DFT results

- tetragonal perovskite PbTiO₃, point defect Znᵢ: HSE06 (remark: a lower state may be missing; the host's gap is unsure; this method missed its lab check) double donor level (+/2+) below E_c 0.41 eV
- BAs in F-43m, Si on B's site at the B core of the 30° Shockley partial, Burgers vector 1/6⟨112⟩, line along ⟨110⟩, glide plane (111), core structure: glide set, with its core atoms paired along the line, one defect per 13.5 Å of line: dielectric-dependent r2SCAN hybrid on r2SCAN geometries (remark: the same calculation in r2SCAN missed its lab check in Si; includes the potential of a charged line, which depends on the cell) binding energy to the dislocation in charge state +1 (positive = attractive) 0.99 eV
- aqueous oxidation of the Si-B bond of Si(OH)3-BH3⁻ (a cluster model of boron-doped silicon) by HO2⁻, 3 extra explicit H2O, [etchant] = 1 M, multistep oxidation, not the lowest path found: PBE0-D3(BJ)/SMD//B3LYP-D4 (remark: this method missed its lab check; continuum solvation is poor at so high a charge) maximum Gibbs energy rise from the reactants or any minimum to a later transition state at 25 °C 83.8 kJ/mol
- 4H-SiC in P63mc, Ru on C's site, 4H polytype, quasi-cubic (k) C site, neutral, 1e20 defects/cm³: HSE06 (partly with r2SCAN force constants) + T-matrix and Boltzmann transport (remark: the same calculation in r2SCAN missed its lab check; from a small supercell, whose images affect the defect strongly; rough, as it relaxed to another structure than r2SCAN's; that move may be an artifact of one k-point) mean defect scattering rate of 2 THz phonons 1.6 ns⁻¹, mean defect scattering rate of 3 THz phonons 48 ns⁻¹, mean defect scattering rate of 4 THz phonons 170 ns⁻¹, mean defect scattering rate of 6 THz phonons 140 ns⁻¹, mean defect scattering rate of 8 THz phonons 150 ns⁻¹, mean defect scattering rate of 12 THz phonons 180 ns⁻¹
- (V_N + H) near the interface of polar-oriented GaN with overlying Si₃N₄, in the GaN, 6.0 Å away from interface 2 with Si₃N₄, nitrogen face (0001̄): TASK (remark: one site in one model; the passivant doesn't stay bonded at the defect; the same calculation in HSE06 missed its lab check) defect transition level (+2/0) above E_V of GaN 1.76 eV
- c-Si, Pt_Si–Zn_Si pair, charge -1, spin 1/2, about Cs symmetry, nucleus: Zn with 3 Si at 2.35 to 2.37 Å and 1 Pt at 2.54 Å, part of the defect, 2.54 Å from the atom with the most spin: r2SCAN on HSE06 geometries (remark: sensitive to the k-mesh; rough, as it's sensitive to the k-mesh; the isotropic part lacks core polarization) isotropic part of the zinc-67 hyperfine coupling -9.53 MHz, axial component (A∥ − A_iso)/2 of the ⁶⁷Zn hyperfine tensor 2.10 MHz
- the reaction Ni(CH2CHCH2)2* → Ni(CH2CHCH2)(CH2CHCH)* + H* on Ni-terminated δ-Ni2Si(100) (axes b < a < c) precovered with 6.7 CH3 per nm², 1.05 nm² cell: RPBE//rev-vdW-DF2 (remark: the surface itself rearranges; the layer rearranges into a higher form than its reference, and a lower one may exist; getting through the layer probably has a higher barrier; it binds differently on the clean surface) change in apparent activation energy relative to the clean surface, both measured from the gas phase 3.10 eV
- acid hydrolysis of the Ge–O bond in the GeO₂ cluster model Ge(OH)₃-OGe(OH)₃ by aqueous H₃O⁺, 1 explicit waters beyond the reactants, c(etchant) = 1 mol/L, associative: LC-ωPBE-D3(BJ)/SMD//B3LYP-D4 (remark: this method missed its lab check; with so few waters the separated reactants lie too high, so the etchant seems too reactive) Gibbs free energy of the reactant complex relative to the separated reactants at 25 °C 19.6 kJ/mol, Gibbs free energy of the first transition state (Ge-O bond formation) relative to the separated reactants at 25 °C 33.8 kJ/mol, G(first intermediate, adduct) − G(separated reactants) at 25 °C 32.3 kJ/mol, ΔG of TS2 vs. separated reactants (H transfer, 25 °C) 48.8 kJ/mol, Gibbs free energy change from the separated reactants to the second intermediate, an adduct, at 25 °C 40.3 kJ/mol, ΔG(TS3, Ge–O cleavage + H transfer) vs. separated reactants at 25 °C 55.0 kJ/mol